{"formula": "NiSi2", "sg": "Fm-3m", "case": "neutral Ni-on-Si antisite, 24-atom cell, Ni-rich", "xc": "PBE", "E_form [eV]": -0.81}